{"compound": "FeWCoNi", "space_group": "Cmme", "method": "DFT-PBEsol", "average nearest-neighbor distance around Fe (CN = 12) [Å]": 2.534}